Calculated properties

PBEsol+DMFT gives IrCo (Pm-3m) (remark: not the ground state) a largest persistent d-electron local moment in the paramagnet of 1.011 Bohr magnetons, a maximum instantaneous local moment of a d shell of 1.710 Bohr magnetons and a m*/m_band of 2.305.